Calculated properties

Task: estimate the r²SCAN+rVV10 with HSE06 band edges result for lead selenide (110) with a Ga2AsP (112) [zincblende (110)] overlayer (remark: this method missed its lab check).
Answer: valence band offset ΔEv (positive if lower in PbSe) -0.08 eV and conduction band offset ΔEc (positive if lower in PbSe) 1.52 eV

Q: What does r²SCAN+rVV10 with HSE06 band edges give for P-3m1 CaMg2Bi2(10-11) on Pnnm FeSe2(010)?
A: The valence band offset ΔEv (positive if lower in FeSe2) is 0.99 eV and the conduction band offset ΔEc (positive if lower in FeSe2) is -0.06 eV.

Q: What does r²SCAN+rVV10 with HSE06 band edges give for Sr3Sn2O7 (100) with a cubic carbon (100) overlayer?
A: The valence band offset ΔEv (positive if lower in Sr3Sn2O7) is 1.78 eV and the conduction band offset ΔEc (positive if lower in Sr3Sn2O7) is 2.96 eV.

Task: estimate the r²SCAN+rVV10 with HSE06 band edges result for aluminum arsenide (100) with a zinc tin arsenide (100) overlayer, coincidence cell 2 (remark: not checked against measurements).
Answer: valence band offset ΔEv (positive if lower in AlAs) 0.68 eV and conduction band offset ΔEc (positive if lower in AlAs) -0.66 eV

Task: estimate the r²SCAN+rVV10 with HSE06 band edges result for Fm-3m PbSe(111) on P-3m1 CaMg2As2(0001) (remark: this method missed its lab check).
Answer: valence band offset ΔEv (positive if lower in CaMg2As2) -0.07 eV and conduction band offset ΔEc (positive if lower in CaMg2As2) -1.76 eV

Task: estimate the r²SCAN+rVV10 with HSE06 band edges result for zinc monoarsenide (001) with a zinc hexafluorostannate (01-12) overlayer.
Answer: valence band offset ΔEv (positive if lower in ZnAs) -5.79 eV and conduction band offset ΔEc (positive if lower in ZnAs) -0.38 eV

Q: What does r²SCAN+rVV10 with HSE06 band edges give for trigonal germanium dioxide (10-10) with a lanthanum indate (110) overlayer?
A: The valence band offset ΔEv (positive if lower in GeO2) is 1.38 eV and the conduction band offset ΔEc (positive if lower in GeO2) is 0.30 eV.

Q: What does r²SCAN+rVV10 give for magnesium silicon arsenide (001) with an indium phosphide (100) overlayer, coincidence cell 2 (remark: not checked against measurements)?
A: The valence band offset ΔEv (positive if lower in MgSiAs2) is -0.05 eV.

Q: What does r²SCAN+rVV10 with HSE06 band edges give for tetragonal zirconia (001) with a Bi2Se3O10 (100) overlayer (remark: this method missed its lab check)?
A: The valence band offset ΔEv (positive if lower in ZrO2) is 0.15 eV and the conduction band offset ΔEc (positive if lower in ZrO2) is -1.09 eV.

Q: What does r²SCAN+rVV10 with HSE06 band edges give for Cd2GeAs4 (100) with a lithium selenide (111) overlayer?
A: The valence band offset ΔEv (positive if lower in Cd2GeAs4) is -0.92 eV and the conduction band offset ΔEc (positive if lower in Cd2GeAs4) is 2.03 eV.

Q: What does r²SCAN+rVV10 give for copper aluminum diselenide (101) with a zinc tin phosphide (101) overlayer, coincidence cell 2 (remark: this method missed its lab check)?
A: The valence band offset ΔEv (positive if lower in CuAlSe2) is 0.07 eV and the conduction band offset ΔEc (positive if lower in CuAlSe2) is -0.16 eV.

Q: What does HSE06 give for indium arsenide (100) with a CdZnTe2 (001) [zincblende (100)] overlayer, coincidence cell 3 (remark: not checked against measurements)?
A: The valence band offset ΔEv (positive if lower in InAs) is 0.12 eV.

Q: What does r²SCAN+rVV10 with HSE06 band edges give for RbSmO2 (0001) with a platinum diarsenide (100) overlayer (remark: 4f levels left out)?
A: The valence band offset ΔEv (positive if lower in RbSmO2) is 0.33 eV.

Task: estimate the r²SCAN+rVV10 result for zinc tin antimonide (100) with a gallium antimonide (100) overlayer, coincidence cell 3 (remark: not checked against measurements).
Answer: valence band offset ΔEv (positive if lower in ZnSnSb2) -0.09 eV and conduction band offset ΔEc (positive if lower in ZnSnSb2) 0.15 eV

Q: What does r²SCAN+rVV10 with dielectric-dependent hybrid r²SCAN band edges give for I-42d ZnSnSb2(100) on I-42d CuInTe2(001), fit 2 (remark: not checked against measurements)?
A: The valence band offset ΔEv (positive if lower in CuInTe2) is 0.07 eV and the conduction band offset ΔEc (positive if lower in CuInTe2) is -0.39 eV.

Task: estimate the r²SCAN+rVV10 with HSE06 band edges result for indium phosphide (100) with a magnesium germanium arsenide (001) overlayer (remark: not checked against measurements).
Answer: valence band offset ΔEv (positive if lower in InP) 0.20 eV

Task: estimate the r²SCAN+rVV10 with HSE06 band edges result for Pnma LaRhO3(001) on Pbca ZnAs(010).
Answer: valence band offset ΔEv (positive if lower in ZnAs) -0.67 eV and conduction band offset ΔEc (positive if lower in ZnAs) 0.57 eV

Q: What does r²SCAN+rVV10 with HSE06 band edges give for lead sulfide (111) with a SrZn2As2 (0001) overlayer (remark: this method missed its lab check)?
A: The valence band offset ΔEv (positive if lower in PbS) is -0.15 eV and the conduction band offset ΔEc (positive if lower in PbS) is 0.63 eV.

Q: What does r²SCAN+rVV10 with HSE06 band edges give for Fd-3m ZnGa2O4(100) on Pnma CsPbBr3(010) (remark: this method missed its lab check)?
A: The valence band offset ΔEv (positive if lower in CsPbBr3) is -3.29 eV and the conduction band offset ΔEc (positive if lower in CsPbBr3) is -0.35 eV.

Task: estimate the r²SCAN+rVV10 with HSE06 band edges result for cubic carbon (100) with a copper(I) bromide (100) overlayer.
Answer: valence band offset ΔEv (positive if lower in C) 0.68 eV and conduction band offset ΔEc (positive if lower in C) -2.44 eV

Q: What does r²SCAN+rVV10 with HSE06 band edges give for InGaAs2 (001) [zincblende (100)] with a CZTSe (100) overlayer?
A: The valence band offset ΔEv (positive if lower in InGaAs2) is 0.03 eV and the conduction band offset ΔEc (positive if lower in InGaAs2) is 0.20 eV.

Task: estimate the r²SCAN+rVV10 with HSE06 band edges result for gallium(III) sulfide (010) with a scandium nitride (100) overlayer.
Answer: valence band offset ΔEv (positive if lower in Ga2S3) 1.86 eV and conduction band offset ΔEc (positive if lower in Ga2S3) -0.20 eV

Task: estimate the r²SCAN+rVV10 with HSE06 band edges result for gallium phosphide (110) with a lead telluride (110) overlayer (remark: this method missed its lab check).
Answer: valence band offset ΔEv (positive if lower in GaP) 0.11 eV and conduction band offset ΔEc (positive if lower in GaP) -1.89 eV

Task: estimate the r²SCAN+rVV10 with HSE06 band edges result for Cu2SiS3 (010) with a rhombohedral germanium telluride (11-20) overlayer (remark: this method missed its lab check).
Answer: valence band offset ΔEv (positive if lower in Cu2SiS3) 0.61 eV